Simulation summary

the gas-phase ligand exchange SiH(CH3)2(N(CH3)2) + Al(CH3)3 → Si(CH3)3(N(CH3)2) + AlH(CH3)2; PW6B95-D3(BJ)//ωB97X-D3(BJ) (remark: not checked against measurements); reaction enthalpy ΔH_r (298 K) -1.7 kJ/mol